Simulation summary

ZnInGaO4 (R3m), interstitial B, ordered model, charge +3 | DFT (PBEsol) | d(B–O) to the closest O atom: 1.38 Å | radial force constant of the shortest B–O pair: 25.0 eV/Å² | interatomic distance r(B–O) to the 2nd through 3rd closest O atoms: 1.41 Å | B–O stretching force constant for the 2nd to 3rd nearest O atoms: 19.1 eV/Å² | interatomic separation r(B-Zn) for the 2 Zn atoms closest to B: 2.41 Å | B–Zn bond-stretching stiffness for each of the 2 Zn atoms closest to B: 4.7 eV/Å²